Compound; Symmetry; System; Method; Result
indium gallium zinc oxide; R3m, no. 160; Ir_In; DFT-r2SCAN; "shortest Ir–O bond length, q = +3 1.97 Å; displacement of Ir from the lattice site in charge state +3 0.04 Å; shortest Ir–O bond length, q = +2 1.99 Å; displacement of Ir from the lattice site in charge state +2 0.00 Å; shortest Ir–O bond length, q = +1 2.03 Å; displacement of Ir from the lattice site in charge state +1 0.01 Å"
gaseous Zn(allyl)2; -; -; PBE0-D3(BJ); "shortest Zn-C bond length (center to ligand) 1.949 Å; d_max(Zn-C), center to ligand 3.683 Å; IAO charge on the central Zn 1.18 e; Bader charge of the central Zn atom 0.82 e"